First-principles data

orthorhombic HfO6Sn2 [Pnnm], gap: HSE06, wavelength: 589, thickness: 500
functional: PBE with spin-orbit coupling, by independent particles and with the shift to HSE06's gap
ion-clamped dielectric constant (independent-particle approximation, SOC included): 4.03

Mg3Be2Te5 [Cmc21], gap: HSE06, wavelength: 589, thickness: 500
functional: PBE with spin-orbit coupling, by independent particles and with the shift to HSE06's gap
ion-clamped dielectric constant (independent-particle approximation, SOC included): 6.14